Calculated properties

Within GFN1-xTB (tight binding), Sn₆SiGe₃ (Imm2) (pressurized to 1 GPa) is found to have a mean atomic volume of 29 Å^3/atom.

PtWSe₄ (C2/m) was studied in rVV10, where its calculated VBM–CBM gap equals 0.0 eV.